First-principles data

We ran DD-PBE0 on HSE06 geometries on a complex of In-site Zn and O-site N (Zn_In–N_O) in cubic indium oxide (charge -1, spin 1/2, on the In site with 6 O at a mean 2.19 Å, about C1 symmetry, nucleus: In with 1 N at 2.16 Å and 5 O at 2.18 to 2.24 Å, 2.16 Å from the atom with the most spin) (remark: the isotropic part lacks core polarization) and found that its Fermi contact hyperfine parameter a of ¹¹⁵In is -194 MHz and its anisotropic ¹¹⁵In hyperfine interaction constant b (A∥ = a + 2b) is -3.18 MHz.
When a complex of P-site O and P-site N (O_P–N_P) in InP (indium phosphide) (charge 0, spin 1/2, about Cs symmetry, nucleus: In with 1 N at 2.25 Å and 2 P at 2.63 Å, with the most spin) is calculated with PBEsol on HSE06 geometries (remark: the isotropic part lacks core polarization), the Fermi contact hyperfine parameter a of ¹¹⁵In is 2530 MHz and the anisotropic ¹¹⁵In hyperfine interaction constant b (A∥ = a + 2b) is 62.9 MHz.